Simulation summary

The band of the Si-H stretch of SiH bonded to three Si (2 modes per cell) beside the reacting site before the step Ge2H6(g) → GeH3* + GeH3* (at two bonded surface atoms (bare Ge and bare Ge)) on Si(110) with adsorbed H covering the rest of the surface (1.3 nm² per periodic cell) was studied in rev-vdW-DF2, where its mean length of the bonds involved in the stretch equals 1.509 Å. Migration of the Mn interstitial in cubic scandium(III) oxide (path: the lowest for long-range travel, charge +3) was studied in hybrid DFT (HSE06) (remark: not checked against measurements), where its migration barrier equals 0.93 eV. Within LC-ωPBE-D3(BJ)/SMD//B3LYP-D4, the aqueous-phase oxidation of SiH₂(SiH₃)-SiH₃ (a model cluster for silicon) by HO₂⁻ at the Si-Si bond (explicit solvation by 2 extra waters, 1 molar etchant, oxidation in more than one elementary step) (remark: this method missed its lab check) is found to have a ΔG(separated reactants → reactant complex) at 25 °C of 34.4 kJ/mol, a free energy ΔG_int at 25 °C of the reaction intermediate prior to bond scission relative to the free reactants of 35.1 kJ/mol, a free energy of the second transition state (Si–O bond forming, Si–Si and O–O bonds breaking, hydrogen transfer) with respect to the isolated reactants at 25 °C of 86.5 kJ/mol and a relative Gibbs energy of the post-reaction complex (25 °C, separated reactants as zero) of -480.7 kJ/mol. an extra B atom in amorphous WN (in one cell, at the most stable site, with nearby atoms N 1.45, N 1.47, N 1.48, W 2.50, W 2.69, W 2.82, W 2.92 Å away, without zero-point energy) was studied in RPBE on rescaled r2SCAN geometries (remark: not checked against measurements; a most stable site has a host atom moved to another place, and a lower one may have been missed; a learned potential made the glass), where its ΔE_sol per atom at the most stable site, referenced to α-B (rhombohedral) equals -1.39 eV. Si on the Al site in θ-aluminium oxide (charge 0, spin 1/2, on the Al site with 4 O at a mean 1.77 Å, about C1 symmetry, nucleus: O with 1 Si at 1.75 Å and 3 Al at 1.99 to 2.07 Å, 1.75 Å from the atom with the most spin) was studied in r2SCAN on HSE06 geometries (remark: this charge is never the stable one), where its quadrupolar coupling constant χ of oxygen-17 equals -2.92 MHz and its spin density integrated over the atom's Voronoi cell equals 0.076 electrons. Within harmonic transition-state theory on r2SCAN+rVV10//rev-vdW-DF2, SiHCl₃* dissociation to SiHCl₂* and Cl* on CH₃CH(CH₃)O-precovered (4.4 nm⁻²), Si-terminated C54-TiSi₂(111) (slab cell with a surface area of 1.36 nm²) (remark: the same calculation in rev-vdW-DF2 missed its lab check on clean surfaces' barriers; the surface itself rearranges; the layer rearranges into a higher form than its reference, and a lower one may exist; an adsorbed state may be short-lived; the layer has a lower arrangement that the search missed; counts from the reactant's rearranged layer; the search may have missed a lower arrangement of the layer; the barrier may be too low, as DFT didn't follow the whole path; a lower path may have been missed) is found to have a log10 of the reverse rate coefficient in s⁻¹ per surface site at 300 °C, for unit coverages of the reacting species of 5.2. a single Mg adatom at a close-packed step of W(110) was studied in transition-state theory on RPBE with r2SCAN+rVV10's prefactor (remark: the same calculation in r2SCAN+rVV10 missed its lab check on barriers), where its single-path rate of terrace migration by hopping at 25 °C equals 5e+08 s⁻¹, its single-path rate of terrace migration by hopping at 100 °C equals 2.9e+09 s⁻¹, its single-path rate of terrace migration by hopping at 250 °C equals 2.2e+10 s⁻¹ and its single-path rate of terrace migration by hopping at 400 °C equals 6.6e+10 s⁻¹. Within ωB97M-V/C-PCM//B3LYP-D4, the aqueous oxidation of the Si-B bond of SiH2(OH)-BH3⁻ (a cluster model of boron-doped silicon) by H2O2 with HCl (3 further explicit waters, etchant at 1 mol/L, its parts already together, one-step oxidation) (remark: this method missed its lab check; the change with temperature is unreliable; another of the molecules may react from a side branch more easily; a lower path may exist) is found to have a log₁₀(k_TST/s⁻¹) per bond (80 °C, [preassociated etchant] = 1 M) of -5.9. Within DFT (r2SCAN), an H interstitial near the SiO₂/GaN(11̄00) interface (in GaN, 1.3 Å from interface 2, +1 charge state attached to 1 N, -1 charge state attached to 3 Ga) (remark: one site in one model; the H stays a proton, with its electrons on the stack's own atoms; its depth differs with its charge; the same calculation in HSE06 missed its lab check) is found to have a U_eff = E(q+1) + E(q−1) − 2E(q) at q = 0 of -0.07 eV. Within rev-vdW-DF2, the band of the Si-O stretch of OH bonded to Si (the lower in wavenumber of 2 such; one mode per cell) at the reacting site after the step O-Ru(EtCp)* + N2H4 → O-Ru(NHNH2)* + EtCpH (earlier: Ru(EtCp)(dmpd) binds at O-H and loses dmpd as Hdmpd; dmpd = 2,4-dimethylpentadienyl) on α-cristobalite SiO2(101) with 4.9 single silanols per nm² (1.6 nm² cell) (remark: such values missed their lab check in r2SCAN+rVV10; the product may have lower forms) is found to have a harm. freq. of 890 1/cm. loss of one F atom from adsorbed Al(C₂H₅)F to the surface, forming Al(C₂H₅)* and F*, on Al-terminated NiAl(100) was studied in harmonic transition-state theory on RPBE//rev-vdW-DF2, where its lg(k_fwd/s⁻¹) at 200 °C equals 9.4, its lg(k_fwd/s⁻¹) at 300 °C equals 10.0, its lg(k_fwd/s⁻¹) at 400 °C equals 10.5 and its log10 of the reverse rate coefficient in s⁻¹ per surface site at 300 °C, for unit coverages of the reacting species equals 5.1. Within r2SCAN+rVV10, HfCp2Me2 adsorbed on bare θ-TaN(0001), ending in Ta (coverage 1.12 per nm², intact) (remark: partly dissociated, with a bond stretched by over 18%; the surface is metastable, as it has a lower form; at best metastable, as a reacted form is lower in r2SCAN+rVV10) is found to have a surface distortion energy of 0.28 eV, a distortion energy of the adsorbate, E_dist,ads of 11.14 eV, an interaction energy of the deformed adsorbate and surface of -15.29 eV and a non-local van der Waals contribution to the adsorption energy of -1.32 eV. Within LAK on r2SCAN geometries, an O atom (bonded to 3 In at 2.03 to 2.12 Å) in amorphous In-Ga oxide (In:Ga = 1:1) (defect-free, quenched sample 5) (remark: such values missed their lab check; a learned potential made the glass) is found to have an electric quadrupole coupling constant C_Q of the O-17 nucleus of 5.18 MHz. gaseous TaCl4(OPh) (name: tetrachloro(phenoxo)tantalum) was studied in binary-encounter-Bethe (BEB) theory on G0W0 levels//ωB97X-D3(BJ) (remark: not checked against measurements), where its ionization rate constant Kiz for Maxwellian electrons at Te = 2 eV equals 7.5e-16 m³/s, its ionization rate constant Kiz for Maxwellian electrons at Te = 3 eV equals 6.5e-15 m³/s, its ionization rate constant Kiz for Maxwellian electrons at Te = 5 eV equals 4.4e-14 m³/s and its ionization rate constant Kiz for Maxwellian electrons at Te = 10 eV equals 2.3e-13 m³/s. Au_Ge at a Lomer edge dislocation in germanium (Ge) in Fd3̄m, cubic (Burgers vector 1/2⟨110⟩, line along ⟨110⟩, glide plane (001), core structure: 5/7 ring, one defect per 16.1 Å of line) was studied in HSE06 on r2SCAN geometries (remark: not checked against measurements; an electronic state is unsure; the crystal between the cell's cores is strongly sheared), where its stable q (core site, EF 12% of the way from VBM to CBM) equals -1 e, its most stable charge state in the bulk with the Fermi level 12% of the way up the gap equals 1 e, its Fermi level above the bulk VBM at which the defect in the bulk changes between charge states +1 and 0 equals 0.11 eV, its Fermi level above the bulk VBM at which the defect in the bulk changes between charge states 0 and -1 equals 0.22 eV, its Fermi level above the bulk VBM at which the defect in the bulk changes between charge states -1 and -2 equals 0.61 eV and its Fermi level above the bulk VBM at which the defect in the bulk changes between charge states -2 and -3 equals 0.77 eV. bulk ZnO (P63mc) in which molybdenum occupies 6.25% of the zinc positions (impurity density 2.6×10²¹ cm⁻³) (periodic array of neutral dopants, at the undoped r2SCAN lattice, site symmetry m) was studied in DFT (r2SCAN) (remark: not checked against measurements; another form is close in energy, and other methods may prefer it), where its direction-averaged linear strain of the lattice at zero stress equals 0.561 %, its strain along the c axis if the cell were allowed to relax equals -1.238 %, its basal-plane strain upon cell relaxation equals 1.461 %, its fractional lattice constant change divided by dopant number density equals 2.12 Å³ and its calculated lattice-strain component of ΔEg upon doping equals 0.008 eV.